First-principles data

Calculations on the gas-phase dissociation SiI(OMe) → Si(OMe) + I with CCSD(T)//ωB97X-D3(BJ) (remark: not checked against measurements) yield a bond dissociation energy at 0 K of 3.08 eV.
With rev-vdW-DF2, we obtain for the elementary step CCCC* → 2C2* on the Ru(0001) surface (remark: the barrier may be too low, as DFT didn't follow the whole path) a breaking C–C bond length in the transition state of 2.04 Å, a transition-state imaginary-mode wavenumber with immobile slab atoms, sign dropped of 303 cm⁻¹, a Q_ads^TS (Bader, net) of -1.63 e and a zero-point energy contribution to the forward activation barrier of -0.05 eV.
With PBE0-D3(BJ), we obtain for gaseous Ru(guan)3 (guan: N,N'-diisopropyl-2-dimethylamidoguanidinato) a r_min(Ru–N), centre to ligand of 2.072 Å, a longest Ru-N bond length, centre to ligand of 2.113 Å, a q(Ru) of the central atom, IAO of 1.02 e and a net Bader charge on the Ru center of 1.39 e.
With ωB97M-V//ωB97X-D3(BJ), we obtain for OAc⁻ formation via In atom loss upon electron attachment to gas-phase In(OAc) (remark: not checked against measurements) a reaction threshold energy from thermochemistry at 0 K of 1.19 eV.